Calculated properties

- CdPdCl4 [P-42c]: r2SCAN meta-GGA volume 26.6 Å³/atom